Task: estimate the PBEsol result for γ-CuTi-type AgZr.
Answer: product of resistivity and electron mean free path in the ab plane 11.70 10⁻¹⁶ Ω m² and ρλ figure of merit for c-axis transport 15.41 10⁻¹⁶ Ω m²

Q: What does PBE give for ordered ZnSe0.5Te0.5 in P3m1?
A: The lattice constant a is 4.201 angstrom, the length of lattice vector c is 6.900 angstrom, the crystal density is 5.310 g/cm^3 and the average nearest-neighbor distance is 2.532 angstrom.